DFT (r2SCAN) gives one B atom captured by the Al monovacancy in cubic OsAl [No. 221] (B coordinated by 8 Os and 6 Al, vacancy formation energy included, B from B2H6 releasing H2, removed Al referenced to elemental Al) (remark: not checked against measurements) a heat of solution without zero-point correction of 2.33 eV and a ZPE-corrected solution energy of 1.92 eV. r²SCAN on r²SCAN+rVV10 geometries gives one He atom in a-SiOCN containing 11 at.% H (Si40O40N18C10H14 cell) (site of lowest insertion energy in one supercell, nearest atom of the unperturbed glass 3.01 Å from its center, tightest contact He–H 3.01 Å) (remark: not checked against measurements; the glass is a bond-switching model) a solution energy (relative to the free gas, negative if bound) of -0.01 eV. DD-PBE0 on r²SCAN geometries predicts that Ru interstitial in a-LaAlO3 (net charge 0, mean of per-cell minimum-energy sites) (remark: not checked against measurements; a learned potential made the glass) has a dissolution energy with respect to a free Ru atom of -1.86 eV. r²SCAN on r²SCAN+rVV10 geometries gives one Cl2 molecule in low-k organosilicate glass (SiCOH) with a 2:3 CH3:Si ratio (Si27C18O45H54 supercell) (site of lowest insertion energy in one supercell, nearest atom of the unperturbed glass 2.87 Å from its center, tightest contact Cl–O 2.72 Å) (remark: not checked against measurements; the glass is a bond-switching model; for the intact gas, which may also react with the glass) a solution energy (relative to the free gas, negative if bound) of -0.17 eV. r²SCAN on r²SCAN+rVV10 geometries gives one N2 molecule in reduced-density amorphous SiO2 (site of lowest insertion energy in one supercell, nearest atom of the unperturbed glass 3.28 Å from its center, tightest contact N–O 3.17 Å) (remark: not checked against measurements; the glass is a bond-switching model) a solution energy (relative to the free gas, negative if bound) of -0.08 eV. r²SCAN+rVV10 on rescaled r²SCAN geometries gives a bromine interstitial defect in cubic Ir [No. 225] (lowest-energy site, Br coordinated by 4 Ir, Br from HBr with H2 released) (remark: not checked against measurements; the small cell strains the interstitial, raising its energy) a heat of solution without zero-point correction of 11.55 eV and an E_sol incl. r2SCAN ZPE of 11.59 eV. r²SCAN on r²SCAN+rVV10 geometries gives one Cl2 molecule in amorphous phosphosilicate with a 1:8 phosphorus-to-silicon atom ratio (represented by Si32P4O74) (site of lowest insertion energy in one supercell, nearest atom of the unperturbed glass 2.89 Å from its center, tightest contact Cl–O 3.06 Å) (remark: not checked against measurements; the glass is a bond-switching model) a solution energy (relative to the free gas, negative if bound) of 0.03 eV. RPBE on rescaled r²SCAN geometries predicts that a fluorine interstitial defect in orthorhombic TiSi2 [No. 63] (minimum-energy configuration, F uptake from F2 gas) (remark: not checked against measurements) has a heat of solution without zero-point correction of 0.74 eV and an E_sol incl. r2SCAN ZPE of 0.78 eV. DFT (r2SCAN) predicts that a single interstitial Ga atom in a-SiBCN:H with 8% H (net charge 0, mean of per-cell minimum-energy sites) (remark: not checked against measurements; the glass is a bond-switching model; the guest binds to a flaw of the glass in some cells; the glass settled further in some cells) has a formation energy with μ_Ga = E(bulk Ga) of 0.28 eV and a dissolution energy with respect to a free Ga atom of -2.56 eV. DFT (r2SCAN) gives O trapped at a vacancy of Ni in Ni3Si [Pm-3m] (O next to 1 Si and 2 Ni, including the vacancy's formation, O taken from H2O with release of H2, removed Ni referred to the pure element) (remark: not checked against measurements) a heat of solution without zero-point correction of 3.62 eV and a ZPE-corrected solution energy of 3.39 eV. PBE0-D3(BJ) on r²SCAN+rVV10 geometries gives one H2O molecule in amorphous hydrogenated silicon carbonitride (a-SiCN:H) containing 21 at.% hydrogen (Si46N32C26H28 model) (site of lowest insertion energy in one supercell, nearest atom of the unperturbed glass 2.06 Å from its center, tightest contact H–N 1.80 Å) (remark: not checked against measurements; the glass is a bond-switching model; for the intact gas, which may also react with the glass) a solution energy (relative to the free gas, negative if bound) of -0.82 eV. DFT (r2SCAN) gives a nickel atom occupying a tantalum lattice site in trigonal Ta2N [No. 162] (remark: not checked against measurements) a defect formation energy of dissolved Ni, chemical potentials fixed by bulk Ni and bulk Ta of 2.30 eV. HSE06 on r²SCAN geometries predicts that Rh interstitial in a-HfSiO4 (-1 charge state, Fermi level at the middle of the gap, averaged over supercells using the most stable site in each) (remark: not checked against measurements; a learned potential made the glass) has a dissolution energy with respect to a free Rh atom of -1.18 eV. RPBE on rescaled r²SCAN geometries gives one F atom captured by the Al monovacancy in cubic RhAl [No. 221] (F coordinated by 8 Rh and 6 Al, vacancy formation energy included, F from HF releasing H2, removed Al referenced to elemental Al) (remark: not checked against measurements) a heat of solution without zero-point correction of 4.12 eV and an E_sol incl. r2SCAN ZPE of 4.04 eV. DFT (r2SCAN) predicts that a zinc atom occupying an aluminum lattice site in tetragonal TiAl3 [No. 139] (lowest-energy inequivalent site) (remark: not checked against measurements) has a defect formation energy of dissolved Zn, chemical potentials fixed by bulk Zn and bulk Al of 0.53 eV. DFT (r2SCAN) predicts that interstitial Mo in Ti5Si3 [P63/mcm] (remark: not checked against measurements; a lower, disordered structure isn't counted; it pushes an atom of Si off its site) has a heat of solution of Mo from bulk molybdenum of 2.81 eV. DD-PBE0 on r²SCAN geometries gives a single Cd impurity atom in fluorosilicate glass (FSG) (SiOF) with 7% F (+1 charge state, Fermi level at the middle of the gap, averaged over supercells using the most stable site in each) (remark: not checked against measurements; the glass is a bond-switching model) a dissolution energy with respect to a free Cd atom of 0.07 eV. PBE0-D3(BJ) on r²SCAN+rVV10 geometries gives one H2 molecule in Si4O5N2 glass (site of lowest insertion energy in one supercell, nearest atom of the unperturbed glass 2.89 Å from its center, tightest contact H–O 2.73 Å) (remark: not checked against measurements; a learned potential made the glass) a solution energy (relative to the free gas, negative if bound) of -0.17 eV. RPBE on r²SCAN geometries predicts that Pt on Ti's site in Ti2N [P42/mnm] (remark: not checked against measurements) has a defect formation energy of dissolved Pt, chemical potentials fixed by bulk Pt and bulk Ti of 2.63 eV. PBEsol on rescaled r²SCAN geometries predicts that a boron interstitial defect in cubic Al [No. 225] (B at the most stable site, with 6 Al neighbors, α-rhombohedral boron reference) (remark: the same calculation in r2SCAN missed its lab check on heats of solution) has a heat of solution without zero-point correction of 1.51 eV. optB86b-vdW on r²SCAN geometries predicts that a palladium atom occupying a nickel lattice site in cubic NiAl [No. 221] (chemical-potential range limited by precipitation of the pure elements or by vacancies forming spontaneously, without other compounds as competing phases) (remark: not checked against measurements) has a Pd impurity formation energy in the Ni-rich limit, referenced to bulk Pd of -0.18 eV and a Pd impurity formation energy in the Al-rich limit, referenced to bulk Pd of -1.25 eV. DD-PBE0 on r²SCAN geometries gives Cu interstitial in a-HfO2 (net charge 0, mean of per-cell minimum-energy sites) (remark: not checked against measurements; a learned potential made the glass; charge or spin leaves the guest in some cells; the glass settled further in some cells) a dissolution energy with respect to a free Cu atom of -0.69 eV. r²SCAN on r²SCAN+rVV10 geometries predicts that one Ne atom in a-SiBCN containing 8 at.% H (Si28B24N54C8H10 cell) (site of lowest insertion energy in one supercell, nearest atom of the unperturbed glass 3.16 Å from its center, tightest contact Ne–H 3.17 Å) (remark: not checked against measurements; the glass is a bond-switching model) has a solution energy (relative to the free gas, negative if bound) of -0.07 eV. optB86b-vdW on r²SCAN geometries gives Cu on Hf's site in Hf [P63/mmc] (remark: not checked against measurements) a heat of solution of Cu from bulk copper of 0.50 eV.